DFT results

LiSbO2 (C2/c) | TASK | calculated Eg^dir − Eg (TASK): 0.34 eV